Mg-Ag-Ga compound Mg₆AgGa₂ (#189), in the Mg₆CuGa₂ lattice by SevenNet-l3i5 (machine-learned potential) → shear modulus (Hill average) 14.08 GPa, Young's modulus (Hill average) 38.82 GPa, elastic constant C11 82.73 GPa, elastic constant C12 47.48 GPa, elastic constant C13 47.15 GPa, elastic constant C33 51.89 GPa
Mg-Zr-Mo compound MgZr₂Mo (#123) by PET-MAD-S 1.6 (machine-learned potential) → shear modulus (Hill average) 29.20 GPa, Young's modulus (Hill average) 76.93 GPa, elastic constant C11 146.3 GPa, elastic constant C12 54.68 GPa, elastic constant C13 50.77 GPa, elastic constant C33 71.31 GPa
HgCd₅S₄Te₂ (#156) by DFT (r2SCAN) → shear modulus (Hill average) 14.79 GPa, Young's modulus (Hill average) 40.49 GPa, elastic constant C11 72.60 GPa, elastic constant C12 43.23 GPa, elastic constant C13 37.90 GPa, elastic constant C33 80.49 GPa
SrNbSb2 (R-3m) by PET-OMAD-S (machine-learned potential) → shear modulus (Hill average) 26.18 GPa, Young's modulus (Hill average) 69.23 GPa, elastic constant C11 94.73 GPa, elastic constant C12 32.49 GPa, elastic constant C13 62.27 GPa, elastic constant C33 93.19 GPa
TiPdSi (Pnma) by DFT (r2SCAN) → shear modulus (Hill average) 94.00 GPa, Young's modulus (Hill average) 239.8 GPa, Poisson's ratio (Hill average) 0.276, longitudinal speed of sound in a polycrystal 6.648 km/s, transverse speed of sound in a polycrystal 3.699 km/s, elastic Debye temperature 500.7 K
Ga₆N₄PAs (#156) by DFT-PBEsol → shear modulus (Hill average) 66.15 GPa, Young's modulus (Hill average) 168.4 GPa, elastic constant C11 213.3 GPa, elastic constant C12 72.10 GPa, elastic constant C13 71.55 GPa, elastic constant C33 259.9 GPa
Co-Ru-Al compound Co₅RuAl₆ (#65), in the Rh₅RuAl₆ lattice by PET-OMat-S (machine-learned potential) → shear modulus (Hill average) 75.98 GPa, Young's modulus (Hill average) 184.8 GPa, Poisson's ratio (Hill average) 0.216, longitudinal speed of sound in a polycrystal 6.054 km/s, transverse speed of sound in a polycrystal 3.642 km/s, elastic Debye temperature 504.0 K
LiRuC2O6 (R-3) by hybrid DFT (HSE06) → shear modulus (Hill average) 46.24 GPa, Young's modulus (Hill average) 117.0 GPa, elastic constant C11 211.8 GPa, elastic constant C12 62.80 GPa, elastic constant C13 35.80 GPa, elastic constant C33 105.5 GPa
ScAsO₃ (#160) by MACE-MPA-0 (machine-learned potential) → shear modulus (Hill average) 33.81 GPa, Young's modulus (Hill average) 89.07 GPa, elastic constant C11 172.1 GPa, elastic constant C12 87.16 GPa, elastic constant C13 43.53 GPa, elastic constant C33 93.08 GPa
Ba-Sr-Hg-Pb compound BaSrHgPb (#216) by PET-OMAD-S (machine-learned potential) → shear modulus (Hill average) 17.77 GPa, Young's modulus (Hill average) 44.10 GPa, elastic constant C11 51.19 GPa, elastic constant C12 16.93 GPa, elastic constant C44 18.21 GPa, Poisson's ratio (Hill average) 0.241
Sc-Mn-Pd compound ScMnPd₆ (#123) by PET-OMat-S (machine-learned potential) → shear modulus (Hill average) 52.22 GPa, Young's modulus (Hill average) 139.0 GPa, elastic constant C11 173.5 GPa, elastic constant C12 118.5 GPa, elastic constant C13 119.6 GPa, elastic constant C33 172.8 GPa
Pd6CuAl2 (Fmmm) by MACE-MPA-0 (machine-learned potential) → shear modulus (Hill average) 54.82 GPa, Young's modulus (Hill average) 146.5 GPa, Poisson's ratio (Hill average) 0.336, longitudinal speed of sound in a polycrystal 4.823 km/s, transverse speed of sound in a polycrystal 2.396 km/s, elastic Debye temperature 327.5 K
RbCaSbBr₆ (#163) by PET-OMat-S (machine-learned potential) → shear modulus (Hill average) 4.12 GPa, Young's modulus (Hill average) 10.89 GPa, highest zone-centre vibration of the computed cell 219.3 cm⁻¹, energy relative to the P312 order -0.129 meV/atom, Poisson's ratio (Hill average) 0.322, longitudinal speed of sound in a polycrystal 2.195 km/s
Ba₂CaSeO₆ (#225) by MACE-MPA-0 (machine-learned potential) → shear modulus (Hill average) 60.12 GPa, Young's modulus (Hill average) 149.4 GPa, elastic constant C11 180.1 GPa, elastic constant C12 55.25 GPa, elastic constant C44 58.64 GPa, Poisson's ratio (Hill average) 0.243
Pt-Fe-Pd compound Pt₂Fe₅Pd₃ (#10) by SevenNet-l3i5 (machine-learned potential) → shear modulus (Hill average) 40.77 GPa, Young's modulus (Hill average) 112.8 GPa, Poisson's ratio (Hill average) 0.384, longitudinal speed of sound in a polycrystal 4.291 km/s, transverse speed of sound in a polycrystal 1.861 km/s, elastic Debye temperature 260.0 K
thallium chromium fluoride TlCrF₆ (#148) by DFT (r2SCAN) → shear modulus (Hill average) 24.22 GPa, Young's modulus (Hill average) 58.53 GPa, elastic constant C11 57.06 GPa, elastic constant C12 3.66 GPa, elastic constant C13 31.59 GPa, elastic constant C33 81.17 GPa
In5AlP6 (C2/m) by PET-MAD-S 1.6 (machine-learned potential) → shear modulus (Hill average) 45.90 GPa, Young's modulus (Hill average) 114.1 GPa, Poisson's ratio (Hill average) 0.243, longitudinal speed of sound in a polycrystal 4.975 km/s, transverse speed of sound in a polycrystal 2.898 km/s, elastic Debye temperature 353.1 K
Sr₃Sc₂Cr₂As₂O₅ (#139) by SevenNet-l3i5 (machine-learned potential) → shear modulus (Hill average) 21.01 GPa, Young's modulus (Hill average) 58.57 GPa, Poisson's ratio (Hill average) 0.394, longitudinal speed of sound in a polycrystal 5.043 km/s, transverse speed of sound in a polycrystal 2.113 km/s, elastic Debye temperature 275.1 K
V5CN4 (R-3m) by MACE-MPA-0 (machine-learned potential) → shear modulus (Hill average) 90.77 GPa, Young's modulus (Hill average) 246.4 GPa, elastic constant C11 401.4 GPa, elastic constant C12 237.2 GPa, elastic constant C13 232.6 GPa, elastic constant C33 385.8 GPa
CoFe7 (Fm-3m) by SevenNet-0 (machine-learned potential) (remark: doubtful: the cell is unstable against strain in DFT) → shear modulus (Hill average) 32.89 GPa, Young's modulus (Hill average) 91.39 GPa, elastic constant C11 139.1 GPa, elastic constant C12 136.8 GPa, elastic constant C44 104.1 GPa, Poisson's ratio (Hill average) 0.389
lithium yttrium rhodium antimonide LiYRhSb (#216) by SevenNet-0 (machine-learned potential) → shear modulus (Hill average) 22.00 GPa, Young's modulus (Hill average) 61.88 GPa, elastic constant C11 121.5 GPa, elastic constant C12 105.0 GPa, elastic constant C44 41.33 GPa, Poisson's ratio (Hill average) 0.407
carbon disulphide (#136), pressure: 0.5 GPa by r²SCAN+D3(BJ) → shear modulus (Hill average) 2.70 GPa, Young's modulus (Hill average) 7.35 GPa, elastic constant C11 9.50 GPa, elastic constant C12 8.43 GPa, elastic constant C13 7.52 GPa
HgS (R3m) by Stillinger-Weber (force field) → shear modulus (Hill average) 24.23 GPa, Young's modulus (Hill average) 65.03 GPa, elastic constant C11 102.9 GPa, elastic constant C12 53.88 GPa, elastic constant C13 49.01 GPa, elastic constant C33 107.8 GPa
TaPd8 (I4/mmm) by PET-OMat-S (machine-learned potential) → shear modulus (Hill average) 62.99 GPa, Young's modulus (Hill average) 168.6 GPa, elastic constant C11 280.9 GPa, elastic constant C12 91.89 GPa, elastic constant C13 150.5 GPa, elastic constant C33 216.3 GPa